| crystal | space group | case | theory | remark | result | experimental value |
|---|---|---|---|---|---|---|
| Sn3Ge4 | P1 | In substituting for Sn (site 2 of 6), 1 in 12 | DFT (LDA) | - | density of electronic states g(E) within roughly 0.4 eV on either side of the Fermi level 0.149 states/eV per atom | - |
| potassium tetraoxorhenate(VII) (KReO₄) | C2/c | point defect Sr_{K}, on 1 of 4 sublattice sites | LAK | - | net spin magnetic moment per cell 1 μ_B; highest spin magnetic moment among all atomic sites 0.360 μ_B | - |
| InBiO4 | P2/c | N substituting for O (next to 2 Bi and 1 In), 1 in 16 | r²SCAN+rVV10 | - | net spin magnetic moment per cell 1 μ_B; highest spin magnetic moment among all atomic sites 0.832 μ_B | - |
| B8 baria(101̄0) | - | 16.2 Å thin film | DFT-HSE06 | - | mean NN distance 2.678 angstrom; extent of the slab's atomic coordinates along the surface normal 14.87 angstrom; separation of the closest pair of atoms 2.594 angstrom | - |
| CePdSb2 | P4/nmm | neutral Pd-on-Sb antisite (8-fold site), 32-atom cell, from the pure elements | r²SCAN+SOC | doubtful: it includes the strain energy of another functional's geometry | defect formation enthalpy ΔHf 0.38 eV | - |
| Hf3TiV2Ta4C10 | Pm | - | DFT-r2SCAN | - | avg. distance from Ti to its 6 NNs 2.211 angstrom; avg. distance from Hf to its 6 NNs 2.274 angstrom | - |
| YRhPtSi2 | I-4m2 | - | HSE12 | - | density of electronic states g(E) within roughly 0.4 eV on either side of the Fermi level 0.354 states/eV per atom | - |
| La4PdAg3 | P4/mmm | Pt substituting for Ag (14-fold site), 1 in 12 | DFT-r2SCAN | - | density of electronic states g(E) within roughly 0.4 eV on either side of the Fermi level 0.877 states/eV per atom | - |
| alpha-dibismuth tritelluride | - | - | r²SCAN+D3(BJ)-ATM | - | calculated largest eigenvalue gap in the neighborhood of the Fermi level 0.735 eV; calculated E_LUMO − E_HOMO 0.735 eV | band gap 0.15 eV (0 K) |
| Y₄CTe₂ | C2/m | - | PET-OMAD-S (machine-learned potential) | - | volume per atom 24.0 Å3/atom | - |
| YScCu | I4mm | (110) surface, 7.0 Å film | DFT-r2SCAN | - | mean NN distance 2.762 angstrom; extent of the slab's atomic coordinates along the surface normal 4.869 angstrom; separation of the closest pair of atoms 2.669 angstrom | - |
| NbCuAl(110) | I4mm | 16.2 Å thin film | DFT-r2SCAN | - | vacuum work function 4.20 eV | - |
| Rb₃RhF₆ | P3̄m1 | - | rev-vdW-DF2 | - | calculated bandgap 2.22 eV | - |
| Ag₂GaBO₄(100) | I4̄ | 7.3 Å thin film | HSE03 | - | EA 3.82 eV | - |
| Co₂Pt₃Ni(0001) | P3̄m1 | 6.4 Å thin film | r²SCAN+rVV10 | - | vacuum work function 4.99 eV | - |
| CuAsF₅ | C2/c | 2D sheet, 1L | SevenNet-0+D3(BJ) (machine-learned potential) | not the ground state | cleavage energy Ecl 0.29 J m-2 | - |
| minium (trilead tetraoxide) | - | point defect P_{O} (site 2 of 2), on 1 of 16 sublattice sites | DFT-r2SCAN | - | net spin magnetic moment per cell 0.999 μ_B; highest spin magnetic moment among all atomic sites 0.339 μ_B | - |
| MoFe₂Pt₃ | P4/mmm | - | DFT-HSE06 | - | magnetic moment 1.23 Bohr magnetons per atom | - |
| NaFeS₂O₈ | C2/m | point defect V_{S}⁰, 36-atom cell, chemical potentials of the pure elements | DFT-HSE06 | not the ground state; doubtful: it includes the strain energy of another functional's geometry | defect formation enthalpy ΔHf 9.32 eV | - |
| Ga₈PAs₆Sb | Pm | - | DFT-r2SCAN | - | lattice parameter along the a axis 6.981 angstrom; lattice parameter b 4.031 angstrom; c 13.36 angstrom | - |
| BeZnSeTe | R3m | point defect Bi_{Se}, on 1 of 7 sublattice sites | mTASK | - | net spin magnetic moment per cell 1 μ_B; highest spin magnetic moment among all atomic sites 0.312 μ_B | - |
| Cs₂CaSe₂ | Ibam | - | DFT-r2SCAN | - | hole eff. mass (directional harmonic avg.) 1.223 m_e | - |
| Rh₆BSn₄ | P6₃/mmc | point defect V_{Rh}⁰, 44 atoms per supercell | r²SCAN+SOC | - | density of electronic states g(E) within roughly 0.4 eV on either side of the Fermi level 0.286 states/eV per atom | - |
| Cd₃O₂S(010) | Cc | 17.0 Å thin film | AM05 | doubtful: it includes the strain energy of another functional's geometry | surface energy γ 0.56 J m-2 | - |